Simulation summary

compound	functional	W_sep [J m⁻²]	shortest interfacial contact distance [Å]	interfacial dipole [eV]
rhombohedral Bi2Te3 (0001)/tetragonal WO3 (001) interface	r²SCAN+rVV10	0.227	3.06	-1.38
orthorhombic ThSe2 (100)/cubic BaSnO3 (100) interface	r²SCAN+rVV10	0.879	2.08	1.42
monoclinic LuTaO4 (010)/hexagonal WSe2 (0001) interface	r²SCAN+rVV10	0.283	3.09	0.0113
orthorhombic YScO3 (001)/cubic KH (110) interface	r²SCAN+rVV10	1.04	2.24	1.94
tetragonal AlInP2 (100) [zincblende (110)]/cubic MgO (100) interface, coincidence cell 2	r²SCAN+rVV10	0.459	1.87	1.41
orthorhombic FeAs2 (101)/monoclinic Ba2ZnO3 (001) interface, coincidence cell 2	r²SCAN+rVV10	1.19	1.81	2.52
rhombohedral CuAlO2 (01-12)/cubic BaSnO3 (100) interface	r²SCAN+rVV10	1.99	1.94	0.934
Pnma SrCaGe(100) on F-43m ZnTe(110)	r²SCAN+rVV10	1.30	2.29	-2.36